{"compound": "orthorhombic YBiGeO5", "space_group": "Pbca", "method": "HSE06 hybrid DFT", "calculated minimum direct band gap [eV]": 4.90, "calculated band gap including spin-orbit coupling [eV]": 4.52, "calculated direct band gap with SOC [eV]": 4.57}
{"compound": "orthorhombic potassium peroxide", "space_group": "Cmce", "method": "HSE06 hybrid DFT", "calculated minimum direct band gap [eV]": 4.24, "calculated band gap including spin-orbit coupling [eV]": 4.12}
{"compound": "monoclinic Sr3ZnIrO6", "space_group": "C2/c", "method": "HSE06 hybrid DFT", "calculated minimum direct band gap [eV]": 1.41}
{"compound": "C3H5ClN2O", "space_group": "P21/c", "method": "HSE06 hybrid DFT", "calculated minimum direct band gap [eV]": 5.86, "calculated band gap including spin-orbit coupling [eV]": 5.67}
{"compound": "triclinic Mn3TeO8", "space_group": "P1", "method": "HSE06 hybrid DFT", "calculated minimum direct band gap [eV]": 2.27, "calculated band gap including spin-orbit coupling [eV]": 2.23}
{"compound": "BaPdSe2", "space_group": "Cmcm", "method": "r2SCAN+rVV10", "calculated minimum direct band gap [eV]": 0.23}
{"compound": "C5H11GdO8", "space_group": "P21/m", "method": "HSE06 hybrid DFT", "calculated minimum direct band gap [eV]": 6.89}
{"compound": "monoclinic ZrTeSe4", "space_group": "P2/m", "method": "HSE06 hybrid DFT", "calculated minimum direct band gap [eV]": 1.20, "calculated band gap including spin-orbit coupling [eV]": 1.04, "calculated direct band gap with SOC [eV]": 1.07}
{"compound": "Tl4CrBr7", "space_group": "C2/m", "method": "HSE06 hybrid DFT", "calculated minimum direct band gap [eV]": 0.45}
{"compound": "trigonal Cs3BaPb2Cl9", "space_group": "P-3m1", "method": "HSE06 hybrid DFT", "calculated minimum direct band gap [eV]": 4.17, "calculated band gap including spin-orbit coupling [eV]": 3.19, "calculated direct band gap with SOC [eV]": 3.19}
{"compound": "triclinic C16H21ClNRu", "space_group": "P-1", "method": "HSE06 hybrid DFT", "calculated minimum direct band gap [eV]": 2.09, "calculated band gap including spin-orbit coupling [eV]": 2.07}
{"compound": "Cu2O3", "space_group": "Fdd2", "method": "HSE06 hybrid DFT", "calculated minimum direct band gap [eV]": 1.56, "calculated band gap including spin-orbit coupling [eV]": 1.53}
{"compound": "orthorhombic NaMnS2", "space_group": "Pmn2_1", "method": "HSE06 hybrid DFT", "calculated minimum direct band gap [eV]": 1.29}
{"compound": "CaCr2S4", "space_group": "Imma", "method": "HSE06 hybrid DFT", "calculated minimum direct band gap [eV]": 2.02}
{"compound": "rhombohedral TlCd2NpO6", "space_group": "R3", "method": "HSE06 hybrid DFT", "calculated minimum direct band gap [eV]": 2.00, "calculated band gap including spin-orbit coupling [eV]": 1.73, "calculated direct band gap with SOC [eV]": 1.77}
{"compound": "Cs2PuO2Br4", "space_group": "P21/c", "method": "HSE06 hybrid DFT", "calculated minimum direct band gap [eV]": 2.17}
{"compound": "orthorhombic magnesium hafnate", "space_group": "Cmcm", "method": "r2SCAN meta-GGA", "calculated minimum direct band gap [eV]": 3.73, "calculated band gap including spin-orbit coupling [eV]": 3.73}
{"compound": "triclinic C11H12N4O8Zn2", "space_group": "P-1", "method": "r2SCAN+rVV10", "calculated minimum direct band gap [eV]": 2.38}
{"compound": "SD-Li2PO2N", "method": "HSE06 hybrid DFT", "calculated minimum direct band gap [eV]": 7.61, "calculated band gap including spin-orbit coupling [eV]": 7.57}
{"compound": "monoclinic CsCuPuCl6", "space_group": "C2", "method": "HSE06 hybrid DFT", "calculated minimum direct band gap [eV]": 1.27}
{"compound": "tetragonal La2PdN2", "space_group": "I4/mmm", "method": "HSE06 hybrid DFT", "calculated minimum direct band gap [eV]": 0.65, "calculated band gap including spin-orbit coupling [eV]": 0.63}
{"compound": "triclinic FrCe2Br8", "space_group": "P-1", "method": "HSE06 hybrid DFT", "calculated minimum direct band gap [eV]": 0.31}
{"compound": "monoclinic Ba2Sr3CaS6", "space_group": "C2/m", "method": "HSE06 hybrid DFT", "calculated minimum direct band gap [eV]": 3.62, "calculated band gap including spin-orbit coupling [eV]": 3.25}
{"compound": "LN-type zinc metatitanate", "method": "GW (G₀W₀@r2SCAN)", "calculated minimum direct band gap [eV]": 4.93, "renormalisation factor Z at the valence-band maximum": 0.75, "renormalisation factor Z at the conduction-band minimum": 0.73, "calculated band gap including spin-orbit coupling [eV]": 4.86, "calculated direct band gap with SOC [eV]": 4.92, "measured": "ZnTiO3 (R-3): band gap = 3.1 eV"}